Computed values

r2SCAN gives Mn2B (space group Fddd, No. 70) ((100)-plane biaxial strain: +1.5%) a maximum first-shell bond length around boron of 2.167 Å and a strain component in the direction normal to (100) of -0.909 %.
PBEsol predicts that FeB-type MnB (space group Pnma, No. 62) has a maximum first-shell bond length around boron of 1.799 Å.
r2SCAN predicts that Fe2AlB2 MAB phase ([100] axis strained uniaxially by +1.2%) has a maximum first-shell bond length around boron of 1.750 Å and a ⟨ε_⊥⟩ of -0.282 %.
r2SCAN gives Sc6BC (space group P2/m, No. 10) ((001)-plane biaxial strain: +1.6%) a maximum first-shell bond length around boron of 2.424 Å and a strain component in the direction normal to (001) of -0.628 %.
r2SCAN gives orthorhombic Cr2B ((001)-plane biaxial strain: +3.6%) a maximum first-shell bond length around boron of 2.254 Å and a strain component in the direction normal to (001) of -1.873 %.
PBEsol predicts that MnB4 (space group Immm) (-2.4% biaxial strain in the (100) plane) has a maximum first-shell bond length around boron of 2.153 Å and a strain component in the direction normal to (100) of 1.142 %.
r2SCAN predicts that TaNi2B4 (space group Immm, No. 71) has a maximum first-shell bond length around boron of 1.841 Å.
r2SCAN gives CrB-type MoB ((100)-plane biaxial strain: -0.5%) a maximum first-shell bond length around boron of 1.839 Å and a strain component in the direction normal to (100) of 0.368 %.